DFT results

crystal; symmetry; functional; remark; result
Cl8Li2PbTi; P-1; r²SCAN+rVV10; -; distance to the next valence band 0.42 eV
C15Mn5Y12; P-62m; r²SCAN; -; "plasma frequency 1.47 eV; rms Fermi velocity 1.94 ×10⁵ m/s; resistivity times mean free path 48.4 ×10⁻¹⁶ Ω m²; lowest plasma frequency 1.22 eV; highest plasma frequency 1.86 eV; resistivity times mean free path along best axis 28.7 ×10⁻¹⁶ Ω m²"
CrNbTi; Imma; r²SCAN; -; "mean Bader basin volume (Ti) 12.4 Å³; mean Bader basin volume (Nb) 20.1 Å³; mean Bader basin volume (Cr) 16.7 Å³"
KAg2RhCl8; P-1; r²SCAN+rVV10; -; "nearest neighbours (Rh–Cl) 2.32 Å; nearest neighbours (Ag–Cl) 2.46 Å; nearest neighbours (K–Cl) 3.09 Å"
CaGe2PdPt; P4/nmm; r²SCAN; -; "colour CIELAB (L*) 84; colour CIELAB (a*) -1; colour CIELAB (b*) 15; colour CIELAB (C*) 15"
Cr2Rh9Ru; P4/mmm; r²SCAN; -; net moment 0.00 μB per atom
K2Tb2US6; C2/m; r²SCAN+rVV10; -; energy of formation -2.07 eV per atom
AlS5Y7; Cmcm; r²SCAN; -; states at the Fermi level 0.54 per eV per atom
Ca2Ir3PtGe4; P-4m2; r²SCAN; -; "states at the Fermi level per eV per atom of its element (Ca 3d) 0.41; states at the Fermi level per eV per atom of its element (Ir 5d) 0.61; states at the Fermi level per eV per atom of its element (Pt 5d) 0.27; states at the Fermi level per eV per atom of its element (Ge 4s) 0.040; states at the Fermi level per eV per atom of its element (Ge 4p) 0.46"
MoRh6V3; P2_1/m; r²SCAN; -; states at the Fermi level 0.80 per eV per atom
IrMo2Rh; Pmm2; r²SCAN; -; states at the Fermi level 0.69 per eV per atom
LiTmSn; P63mc; r²SCAN; -; "electrons per atom (filled shells, Tm 5d) 2.0; band centre from the Fermi level (filled shells, Tm 5d) -1.97 eV; electrons per atom (filled shells, Sn 5s) 1.4; band centre from the Fermi level (filled shells, Sn 5s) -7.39 eV; electrons per atom (filled shells, Sn 5p) 3.5; band centre from the Fermi level (filled shells, Sn 5p) -1.94 eV"
Ga4NbTi5; P4/mmm; r²SCAN; -; "electrons per atom (filled shells, Ga 4p) 2.4; band centre from the Fermi level (filled shells, Ga 4p) -3.00 eV"
YMg3Ag2; C2/m; r²SCAN; -; "mean Bader charge (Y) 1.57 e; mean Bader charge (Mg) 1.24 e; mean Bader charge (Ag) -2.65 e"
Br8CdCs3Na3; R-3m; r²SCAN+rVV10; -; "mean Bader charge (Cs) 0.83 e; mean Bader charge (Na) 0.88 e; mean Bader charge (Cd) 1.10 e; mean Bader charge (Br) -0.78 e"
Ga2NbTi3; P-3m1; r²SCAN; metallic, and in good metals electrons carry most of the heat; "bulk over shear modulus 1.81; longitudinal sound speed 6.08 km/s; transverse sound speed 3.43 km/s; mean sound speed 3.82 km/s; Debye temperature 450 K; minimum lattice thermal conductivity 1.1 W/(m K)"
Al2Fe5W; I4/mmm; r²SCAN; -; "nearest neighbours (Fe–Al) 2.54 Å; nearest neighbours (Fe–Fe) 2.54 Å; nearest neighbours (W–Fe) 2.54 Å"
ordered Rb3.5Na0.5ZnO3; P-1; r²SCAN; -; bulk modulus 31 GPa
CaGe2LaPd4; P-6m2; r²SCAN; -; "shear modulus 30.3 GPa; Young's modulus 80.6 GPa; Poisson ratio 0.33; density 7.74 g/cm³; hydrostatic bulk modulus 72.9 GPa; universal anisotropy index 0.63"
C20H12N2O4Pb; P-1; r²SCAN+rVV10; -; "elastic constant (C44) 4.2 GPa; elastic constant (C55) 3.0 GPa; elastic constant (C66) 10.5 GPa; elastic constant (C14) 0.0 GPa; elastic constant (C15) 1.3 GPa; elastic constant (C16) 1.1 GPa"
Ga4IrSr; Pmma; r²SCAN; -; "mean Bader charge (Sr) 1.34 e; mean Bader charge (Ir) -1.50 e; mean Bader charge (Ga) 0.04 e"
YSc2N; R-3m; r²SCAN; -; "unscreened plasma energy of free electrons 2.26 eV; least unscreened plasma energy over polarisations 1.42 eV; plasmonic quality −ε1/ε2 at 633 nm 0.32; sunlight absorbed by an opaque piece 49 %; daylight through a 10 nm film 46 %; mean interband ε2 from 800 to 2500 nm 30"
Cs2PbS2; P2_1/c; r²SCAN+rVV10; -; "energy above hull 4 meV/atom; cohesive energy 3.25 eV/atom; density 4.75 g/cm³; formation energy with spin-orbit coupling -1.058 eV/atom"
Al2S2Se2Zn; C2; r²SCAN; -; "elastic constant (C44) 41.8 GPa; elastic constant (C55) 18.5 GPa; elastic constant (C66) 40.9 GPa; elastic constant (C15) -1.9 GPa; elastic constant (C25) -0.3 GPa; elastic constant (C35) 0.4 GPa"